Calculated properties

With r2SCAN+rVV10, we obtain for cadmium hydroxybromide (#186) a density-of-states mass of the electrons of 0.27 mₑ, an electron mass in the lightest direction of 0.25 mₑ, an electron mass in the heaviest direction of 0.29 mₑ, an electrons' distance to the next band at their edge of 2.55 eV, a density-of-states mass of the holes of 6.79 mₑ and a hole mass in the lightest direction of 1.81 mₑ.
With r2SCAN+rVV10, we obtain for Hg2GeSe4 (#121) a density-of-states mass of the electrons of 0.13 mₑ, an electron mass in the lightest direction of 0.10 mₑ, an electron mass in the heaviest direction of 0.24 mₑ, an electrons' distance to the next band at their edge of 1.61 eV, a density-of-states mass of the holes of 1.12 mₑ and a hole mass in the lightest direction of 0.66 mₑ.